Simulation summary

crystal & symmetry & method & bulk modulus [GPa] \\
\hline
RuAl5 & P4/mmm & GGA-PBEsol & 101 \\
LiMoOsGa & F-43m & GGA-PBEsol & 206 \\
KGaSnS4 & I-4 & rev-vdW-DF2 & 20 \\
Zn$_{2}$AgLa & R$\bar{3}$m, No. 166 & GGA-PBEsol & 67 \\